Computed values

amorphous Si3N4 film surface with NH2 and NH site densities of 4.3 and 4.3 nm⁻², respectively, dimethylbis(methylcyclopentadienyl)hafnium adsorbed, in-plane cell area 2.33 nm²
functional: r2SCAN+rVV10
remark: not checked against measurements; one patch of a glass that a learned potential made; the slab has a lower form
molecular ΔE_ads (negative for binding): -0.89 eV

reaction Al(CH3CH(CH2)CH3)3* → Al(CH3CH(CH2)CH3)2* + CH3CH(CH2)CH3* on Al/Ni-terminated NiAl(110) precovered with 21.9 Ni per nm², slab cell with a surface area of 1.64 nm²
functional: optB88-vdW//rev-vdW-DF2
remark: the same calculation in rev-vdW-DF2 missed its lab check on clean surfaces' barriers; the program warned about an electronic state; no saddle, as the path falls straight to the products; a reactant or product has no intact minimum
apparent activation energy along the proposed path, relative to the reactant in the gas phase: -2.89 eV

calcium fluoride (Fm-3m), ruthenium at an interstitial site
functional: HSE06 hybrid DFT
dNN(Ru–F) at q = -2: 2.14 angstrom
dNN(Ru–Ca) at q = -3: 2.31 angstrom

amorphous InGaZnO4 (cooled at 3 K/ps), O atom (bonded to 1 In and 2 Zn; 3.59 Å from the defect) at an O vacancy holding two H (charge 0; as two H on metals; the missing O was bonded to 3 Ga; nearest metals Ga at 1.6 Å, Ga at 2.1 Å, Ga at 2.8 Å, Ga at 2.9 Å and Zn at 3.3 Å)
functional: HSE06 on r2SCAN geometries
remark: such values missed their lab check; a learned potential made the glass; includes a lasting rearrangement of the glass
¹⁷O quadrupole coupling constant (C_Q): 4.32 MHz

ferroelectric orthorhombic hafnia, titanium replacing hafnium paired with a native oxygen interstitial, most favourable atomic arrangement for each defect charge
functional: DD-r2SCAN
remark: not checked against measurements
(2+/0) defect level above the top of the valence band: 1.36 eV
shift per unit pressure of the (+2/0) defect level measured from the valence band edge, ET − EV: 4 meV/GPa
pressure dependence of the (+2/0) level depth below EC, d(EC − ET)/dP: 7 meV/GPa

loss of F⁻ from AlF2 on gas-phase electron attachment to leave neutral AlF
functional: r2SCAN-D4//ωB97X-D3(BJ)
remark: not checked against measurements
thermochemical threshold at 0 K: 1.51 eV

tetragonal SrTiO3 (I4/mcm), Mg on Ti's site, charge -1, spin 1/2, about C1 symmetry, nucleus: Sr with 12 O at 2.61 to 2.92 Å, 2.61 Å from the atom with the most spin
functional: PBEsol on HSE06 geometries
remark: this charge is never the stable one; some of the distortion may be the host's own
electric quadrupole coupling constant of strontium-87: 14.6 MHz
local spin population from Voronoi analysis: -0.002 electrons

a-Ta2O5 (4.7 OH/nm²), MoCl5 adsorbed on a full inhibitor layer of butanethiol (bound by BuSH + OH* → C4H9S* + H2O; 3.1 per nm²), in-plane cell area 1.27 nm²
functional: r2SCAN+rVV10
remark: not checked against measurements; one patch of a glass that a learned potential made; other bonds change too; the slab has a lower form
molecular ΔE_ads (negative for binding): -1.40 eV

a-SiO2 with 4.1 OH/nm², reaction O-H* + SiH2(NEt2)2 → O-SiH2(NEt2)* + HNEt2 (first ligand exchange), in-plane supercell area 1.45 nm²
functional: r2SCAN+rVV10
remark: this method missed its lab check on barriers; a higher saddle may lie on the way; one patch of a glass that a learned potential made
activation energy from the adsorbed state: 0.17 eV
apparent barrier referenced to separated reactants: -1.02 eV
maximum uphill energy along the full pathway through desorption, from any state to any later one: 0.17 eV

wurtzite aluminum nitride (P63mc), nitrogen on the aluminum site, total magnetic moment 0 μB for q = 0 and 1 μB for q = -1, metastable configuration at q = 0
functional: r2SCAN meta-GGA
remark: a lower electronic state was found; such values missed their lab check
reorganisation energy λ for q = 0, starting at the q = -1 equilibrium geometry: 0.96 eV
Huang–Rhys factor for lattice relaxation after the charge-state change -1 → 0, evaluated in charge state 0: 20
effective harmonic phonon energy of the q = 0 potential energy curve in the 0/-1 configuration coordinate diagram: 41 meV
reorganisation energy λ for q = -1, starting at the q = 0 equilibrium geometry: 0.87 eV
Huang–Rhys factor for lattice relaxation after the charge-state change 0 → -1, evaluated in charge state -1: 22
effective harmonic phonon energy of the q = -1 potential energy curve in the 0/-1 configuration coordinate diagram: 33 meV

gas-phase abstraction Co(tmeda)Cl2 + H → Co(CH3N(CH3)CH2CHN(CH3)CH3)Cl2 + H2, tmeda: tetramethylethylenediamine
functional: PW6B95-D3(BJ)//ωB97X-D3(BJ)
remark: the same calculation in ωB97M-V missed its lab check on transition metals' reaction enthalpies; spin-contaminated
ΔH_rxn at 298 K: -58.3 kJ/mol

aqueous cleavage of the Si-O bond of Si(OH)2(O⁻)-OSiH3 (a cluster model of SiO2 in an alkali) by acid hydrolysis with H3O⁺, 3 extra explicit H2O, [etchant] = 1 M, associative pathway
functional: ωB97M-V/SMD//B3LYP-D4
remark: this method missed its lab check
E_elec(PC) rel. to isolated reactants: -117.4 kJ/mol